| Compound | System | Theory | Result |
|---|---|---|---|
| aqueous-phase [Fe(NH₃)₃(H₂O)₃]3+ | octahedral, sextet | ωB97M-V/SMD//B3LYP-D4 with no outer waters | lowest Wiberg bond order from Fe to ammonia 0.31; highest Wiberg bond order from Fe to ammonia 0.32; Wiberg bond order from Fe to water 0.21 |
| [Fe(NH₃)₆]2+ in water | octahedral, quintet | ωB97M-V/SMD//B3LYP-D4 with no outer waters | lowest Wiberg bond order from Fe to ammonia 0.17; highest Wiberg bond order from Fe to ammonia 0.18 |